Crystal	Symmetry	Case	Method	Computed Eg [eV]
Pd2PtNi9	P4/mmm, tetragonal	using the Fe2PtNi9 cell parameters	LDA (VWN)	0.00
CdMgSeTe	R3m, rhombohedral	-	r2SCAN+rVV10	1.50